Computed values

## AsB2InP2 [#156], Sb_{As} defect, 1 in 4
optB88-vdW results
mean density of states in a window of roughly ±0.4 eV centred on EF: 0.145 states/eV per atom

## intermetallic ZrCuGa [#216], neutral Zr_{Ga} defect, 48-atom cell
r2SCAN results
mean density of states in a window of roughly ±0.4 eV centred on EF: 0.274 states/eV per atom

## hafnium cobalt nickel silicide HfCoNiSi3 [#160]
r2SCAN results
mean density of states in a window of roughly ±0.4 eV centred on EF: 0.348 states/eV per atom

## intermetallic Ag2Zn5Al [#139], Li_{Zn} defect (next to 4 Ag, 2 Al and 6 Zn), 1 in 20
r²SCAN+SOC results
mean density of states in a window of roughly ±0.4 eV centred on EF: 0.263 states/eV per atom

## titanium iron cobalt antimonide Ti2FeCoSb2 [#115], W_{Ti} defect, 1 in 8
r2SCAN results
mean density of states in a window of roughly ±0.4 eV centred on EF: 0.323 states/eV per atom
spin polarisation of the electronic states near the Fermi level: -68.15 %
total magnetic moment per cell: 2 Bohr magnetons
maximum site-projected spin moment: 1.555 Bohr magnetons

## TaSn3Se8 [P-3m1], neutral Se-on-Sn antisite (site 1 of 2), 36-atom cell
r²SCAN+D3(BJ) results
mean density of states in a window of roughly ±0.4 eV centred on EF: 0.207 states/eV per atom

## Mo2GaC MAX phase [P63/mmc]
HSE06 results
mean density of states in a window of roughly ±0.4 eV centred on EF: 0.430 states/eV per atom

## intermetallic VRh7 [#225]
r2SCAN results
mean density of states in a window of roughly ±0.4 eV centred on EF: 1.054 states/eV per atom

## barium magnesium aluminum germanide Ba2MgAl3Ge4 [#115], neutral V_{Ge} defect (site 3 of 3), 30-atom cell
MS-PBEl results
mean density of states in a window of roughly ±0.4 eV centred on EF: 0.318 states/eV per atom

## Y3CuAg2 [P4/mmm]
AM05 results
remark: doubtful
mean density of states in a window of roughly ±0.4 eV centred on EF: 0.818 states/eV per atom

## Y8P3Se4S [R-3m], Sc substituting for Y (next to 2 P, 1 S and 3 Se), 1 in 16
LDA results
mean density of states in a window of roughly ±0.4 eV centred on EF: 0.360 states/eV per atom

## ordered MoGe0.5Si1.5 [#99], Pb_{Ge} defect, 1 in 4
TPSS results
mean density of states in a window of roughly ±0.4 eV centred on EF: 0.161 states/eV per atom

## A15 AlV3, Mo_{Al} defect, 12.5% Mo
PBEsol results
mean density of states in a window of roughly ±0.4 eV centred on EF: 1.340 states/eV per atom
total magnetic moment per cell: 0.000 Bohr magnetons
maximum site-projected spin moment: 0.000 Bohr magnetons

## C3GeSi3Sn [#1], P_{C} defect (site 6 of 6), 1 in 12
HSE06 results
mean density of states in a window of roughly ±0.4 eV centred on EF: 0.130 states/eV per atom

## intermetallic Mn2Ni10AlGa3 [#38]
r2SCAN results
mean density of states in a window of roughly ±0.4 eV centred on EF: 0.659 states/eV per atom
spin polarisation of the electronic states near the Fermi level: -27.65 %
maximum site-projected spin moment: 3.721 Bohr magnetons

## Sr2MgIr4Sb3 [C222]
LDA results
mean density of states in a window of roughly ±0.4 eV centred on EF: 0.538 states/eV per atom